Calculated properties

- LiBiTi2O6 (P4mm): CAM-B3LYP+SOC calculated direct gap Eg,dir 6.925 eV
- Cs4BeBi2 (R-3m): r2SCAN CBM effective mass 0.27 m_0
- BaSrCuGa (R3m): HSE06 (remark: without LO-TO splitting) maximum zone-center phonon frequency (no LO-TO splitting) 152 1/cm
- Cs2KIrBr6 (Fm-3m): MS-PBEl CBM effective mass 0.71 m_0
- CdSnS3 (Pnma): PBEsol ΔHf -0.38 eV atom⁻¹
- MgSnZn2Te4 (I-4): HSE06 calculated direct gap Eg,dir 1.846 eV, direction-averaged hole mass mh (harmonic mean) 0.608 m_0
- AgIn2PS2 (I-4m2): HSE06 calculated direct gap Eg,dir 1.199 eV
- ZrAgGe2 (P4/nmm): MACE-MPA-0 (machine-learned potential) elastic tensor component C44 72.40 GPa, ν (Hill average) 0.267, longitudinal sound speed in the polycrystalline material 5.249 km s⁻¹, polycrystalline transverse sound velocity 2.958 km s⁻¹, θD^el 372.3 K
- LiIrSe2 (P-3m1): LDA CBM effective mass 0.29 m_0
- Ba3Mg3Pd3ZnCd2 (Cm): PBEsol calculated VBM–CBM gap 0.00 eV
- AgHg2GaTe4 (I-42m), +2.4% biaxial strain in the (001) plane: r2SCAN strain energy 4.712 meV/atom, mean biaxial stress (tension positive) 0.927 GPa
- NbMn4In (F-43m): rSCAN net spin moment 2.26 μB/atom
- AuAg5 (P4/mmm): PBEsol ρλ along the c-axis 10.30 10⁻¹⁶ Ω m²
- La6BiSe12 (R-3): r2SCAN electronic density of states near the Fermi level (within about 0.4 eV) 0.331 states/eV per atom
- Ca6InGaO2 (Fm-3m): PBEsol+D3(BJ) electronic density of states near the Fermi level (within about 0.2 eV) 0.736 states/eV per atom
- Sn5GeSi4 (Imm2): HISS direction-averaged hole mass mh (harmonic mean) 0.132 m_0